Calculated properties

GAM gives a freestanding sheet of triclinic CoSb₂F₁₂ [P1̄, no. 2] (1 layer) (remark: doubtful: it includes the strain energy of another functional's geometry) a formation enthalpy of -2.29 eV/atom.

HSEsol gives P incorporated on the B sublattice (PB) (site 2 of 2) in orthorhombic Co₅NiB₂ [Pmn2₁, no. 31] (1 in 8) (remark: doubtful: the run may have ended in a false, metastable or unconverged electronic or spin state) a DOS near E_F (about ±0.4 eV) of 0.211 states/eV per atom, a near-E_F spin polarization of 0.82 %, a total spin magnetic moment of the cell of 34 Bohr magnetons and a highest spin magnetic moment among all atomic sites of 1.936 Bohr magnetons.

DFT (PBEsol) predicts that the (110) surface of MnFe4Ni5 [P4/m] (15.6 Å film) has a work function Φ of 4.30 eV.

r2SCAN meta-GGA predicts that In incorporated on the Mn sublattice (InMn) in full-Heusler MnCo₂Si (1 in 8) has a length of lattice vector a of 5.623 Å, a ⟨d_NN⟩ (dopant site, 8-fold coordination) of 2.498 Å and a change in cell volume per atom of 2.090 %.

r2SCAN meta-GGA predicts that orthorhombic HfTiIr₄Ga₂ [Cmmm, no. 65] has a bulk modulus K of 244 GPa.

HSE06 hybrid DFT gives monoclinic Hf₆Ni₂CO [C2/m, no. 12] (remark: doubtful: it includes the strain energy of another functional's geometry) a formation enthalpy of -0.99 eV/atom.

PET-OMat-S (machine-learned potential) gives Fe4Al3Si [P4/mmm] a lowest zone-centre optic mode frequency (negative when imaginary) of 128.5 1/cm.

vdW-DF3-opt1 predicts that a (001) slab of orthorhombic HfRhAl [Pnma, no. 62] (11.2 Å film) (remark: doubtful: it includes the strain energy of another functional's geometry) has a specific surface energy of 2.10 J m⁻².